DFT results

| crystal | symmetry | theory | C44 [GPa] | Voigt-Reuss-Hill Poisson ratio ν_VRH | polycrystalline P-wave velocity [km s⁻¹] | isotropic aggregate VS [km s⁻¹] | elastic Debye temperature θD [K] |
|---|---|---|---|---|---|---|---|
| FeAsO4 | I41md | PET-OMat-S (machine-learned potential) | 126.2 | 0.128 | 6.288 | 4.107 | 624.4 |